tetragonal MoCoPt14 (P4/mmm, #123) / PBEsol+DMFT / largest lasting moment of a d shell in the paramagnet: 1.715 μB / largest instantaneous moment of a d shell: 1.892 μB